Calculated properties

[DD-PBE0] nitrogen-on-oxygen substitutional defect in InGaZnO₄ (amorphous, 3 K/ps cooling), first coordination shell of the O site before defect formation: Ga 1.85 Å, Zn 1.97 Å, Zn 2.14 Å, In 2.21 Å (remark: a learned potential made the glass; not checked against measurements, and a related check on crystals missed; a single hole may be bound too weakly; one site in one model; includes a lasting rearrangement of the glass): (0/+) CTL below the CBM = 1.58 eV, (0/+) CTL above the VBM = 1.90 eV